When Gd₂Co₂B₃C [P1, triclinic] is calculated with HSEsol, the average DOS within approximately ±0.2 eV of the Fermi level is 0.272 states/eV per atom, the near-E_F spin polarization is 4.28 % and the largest atomic spin magnetic moment is 7.025 μ_B.
We ran hybrid DFT (HSE06) on Pb₄Sn₂S₃Se₃ [Cm, monoclinic] (-1.5% biaxial strain in the (100) plane) and found that its V/N is 27.4 Å3/atom.
When K2NaUCl6 [Fm-3m] is calculated with PBEsol+SOC, the net spin moment is 0.26 μB/atom.
When Pb₅Sn₂Se₇ [Immm, orthorhombic] (Immm order with 29% unlike pairs) is calculated with HSE12s (remark: doubtful: it includes the strain energy of another functional's geometry), the relative energy taking the Immm atomic ordering with 43% unlike-species pairs as zero is -0.286 meV atom⁻¹.
When TiV₂W [Immm, orthorhombic] is calculated with DFT-PBEsol, the V/N is 14.4 Å3/atom.
When V6O [P-31m] (on the lattice of Fe6O) is calculated with SCAN, the average DOS within approximately ±0.2 eV of the Fermi level is 1.279 states/eV per atom.
When TiMoTaC₃ [C2/c, monoclinic] is calculated with DFT (r2SCAN), the 589 nm reflectivity is 42.16 %, the refractive index n (λ = 589 nm) is 2.528, the absorption index k at 589 nm is 2.244, the refractive index n (λ = 193 nm) is 2.061 and the absorption index k at 193 nm is 2.330.
When B20 PtAl [P2₁3, cubic] (-1.6% uniaxial strain along [001]) is calculated with SCAN, the average DOS within approximately ±0.2 eV of the Fermi level is 0.182 states/eV per atom.